Calculated properties

Compound & Case & Method & Remark & a$_{iso}$(¹¹⁵In) [MHz] & Smallest-magnitude eigenvalue of the In-115 hyperfine matrix [MHz] & A$_{mid}$(¹¹⁵In) (hyperfine principal value of intermediate magnitude) [MHz] & Principal value of A(¹¹⁵In) with the largest magnitude [MHz] \\
\hline
a-InGaZnO$_{4}$ model prepared by cooling at 270 K/ps & In atom (neighbours O at 2.16, 2.17, 2.18, 2.18 and 2.24 Å; nearest metal Ga at 2.87 Å; 2.14 Å from the defect) at an O vacancy (charge +1; the missing O was bonded to 3 In and 1 Ga; nearest metals In at 1.5 Å, In at 2.1 Å, In at 2.4 Å, Ga at 2.8 Å and In at 3.6 Å) & LAK on r2SCAN geometries & not checked against measurements; a learned potential made the glass; the isotropic part lacks core polarization; this form is never the stable one in HSE06 & 2049 & 1974 & 1982 & 2191 \\